4H-SiC (P63mc), As on Si's site next to vanadium (V, which isn't a vacancy) on Si's site, 4H polytype, charge +1, spin 1/2, on the hexagonal site of Si and the quasi-cubic site of Si, about Cs symmetry, nucleus: C with 3 Si at 1.86 to 1.89 Å and 1 V at 1.94 Å, 1.94 Å from the atom with the most spin, mean of 2 alike
functional: r2SCAN on HSE06 geometries
site spin magnetisation (Voronoi-cell integration): -0.021 electrons

monoclinic HfO<sub>2</sub> (P2<sub>1</sub>/c), Ti–F complex (Ti<sub>Hf</sub>–F<sub>O</sub>), charge -1, spin 1, on the O site with 3 Hf at a mean 2.08 Å, about C1 symmetry, nucleus: Ti with 6 O at 2.13 to 2.34 Å and 1 F at 2.22 Å, part of the defect and with the most spin
functional: HSE
site spin magnetisation (Voronoi-cell integration): 1.652 electrons
local s-channel spin population (PAW-sphere projection): 0.007 electrons
p-orbital spin population in the atom's PAW sphere: 0.011 electrons
N<sub>d</sub>↑ − N<sub>d</sub>↓ in the atom's PAW sphere: 1.554 electrons

ordered Hf<sub>0.5</sub>Zr<sub>0.5</sub>O<sub>2</sub> (Pc), Pt on the Hf site, polar orthorhombic phase, Hf and Zr in alternate (001) planes, charge -3, spin 1/2, about C1 symmetry, nucleus: O with 2 Zr at 2.05 to 2.19 Å and 1 Hf at 2.15 Å, 2.64 Å from the atom with the most spin
functional: r2SCAN on HSE06 geometries
remark: this charge is never the stable one
site spin magnetisation (Voronoi-cell integration): 0.100 electrons